Computed values

compound; system; method; remark; lower limit of log10 of the uptake rate on Ru(0001) over that on SiOCH (150 °C); lower limit of log10 of the uptake rate on Ru(0001) over that on SiOCH (250 °C); lower limit of log10 of the uptake rate on Ru(0001) over that on SiOCH (350 °C); upper limit of log10 of the uptake rate on Ru(0001) over that on SiOCH (150 °C); upper limit of log10 of the uptake rate on Ru(0001) over that on SiOCH (250 °C); upper limit of log10 of the uptake rate on Ru(0001) over that on SiOCH (350 °C)
bare Ru(0001) vs. methylated a-SiO2 as a SiOCH model (2.8 nm⁻² Si-CH3, 1.4 nm⁻² OH); "initial uptake of tricarbonyl(1,3-cyclohexadiene)ruthenium after the inhibitor (dimethylamino)trimethylsilane (100 Pa; a full layer wherever it stays), under 10 Pa of precursor"; transition-state theory on optB88-vdW//r²SCAN+rVV10 (no better than guessing on published processes); "r2SCAN+rVV10 missed its lab check on sticking probabilities; first steps on ideal surfaces, not a film's selectivity; one patch of a glass that a learned potential made; the limits are for a further step that takes 1 s or no time; the slab may have a lower form; this approach missed its lab check on selectivity; uptake on Ru(0001) is rough; uptake on SiOCH may be too low"; 15.1; 12.1; 10.1; 43.7; 35.4; 29.8